DFT results

α-cristobalite SiO2(101) with 4.9 OCH3 per nm², MoOCl4 adsorbed, 1.63 nm² cell by r²SCAN+rVV10 => change in the cell's dipole moment on adsorption (positive if its positive end points outward) -0.51 e Å, zero-point correction to the adsorption energy 0.02 eV, harmonic entropy of adsorption (250 °C, 1 bar) -180 J/(mol K)
amorphous RuO2 film on Ru(0001) bearing 3.8 OH/nm² (model of the native oxide on Ru), reaction RuCp2 → C10H9Ru* + H* (by C-H scission; RuCp2 = bis(cyclopentadienyl)ruthenium), surface cell area 1.57 nm² by rev-vdW-DF2//r²SCAN+rVV10 (remark: not checked against measurements; its electronic state is in doubt; one patch of a glass that a learned potential made) => reaction energy (from the separated reactants to the adsorbed products, with the surface annealed) -0.19 eV
wurtzite-type CoO(0001) surface with a bridging OH coverage of 5.7 nm⁻² (model of the native oxide of Co), reaction O-H* + Hf(NMe2)4 → O-Hf(NMe2)3* + HNMe2 (Hf(NMe2)4 = tetrakis(dimethylamido)hafnium) at a full inhibitor layer of butylphosphonic acid (bound by BuPO3H2 → PC4H10O3* + H*; 2.8 per nm²), surface cell area 1.40 nm² by r²SCAN+rVV10 (remark: not checked against measurements; a product has no bond to the surface, and might desorb; a surface atom is drawn up, over an unknown barrier; other bonds change too) => reaction energy (from the separated reactants to the adsorbed products) -1.92 eV, reaction energy (from the separated reactants to the separated products) -1.27 eV
amorphous Si3N4 bearing 4.3 fluorine atoms and 4.3 NH groups per square nanometer, reaction Hf(MeCp)2Me(OMe) → Hf(MeCp)2(OMe)* + Me* (opening one of the surface's Si-N bonds; Hf(MeCp)2Me(OMe) = methoxo(methyl)bis(methylcyclopentadienyl)hafnium), supercell area 1.16 nm², p_gas = 10 Pa by transition-state theory on r²SCAN+rVV10 (remark: this method missed its lab check on sticking probabilities; its edge-sharing tetrahedra may be unusually reactive; one patch of a glass that a learned potential made; the saddle may be that of another motion; the slab has a lower form; with estimated vibrations) => log10 of the prefactor of the reaction from the adsorbed state in s⁻¹ (250 °C) 10.7, log10 of the rate constant of the reaction from the adsorbed state in s⁻¹ (250 °C) -1.6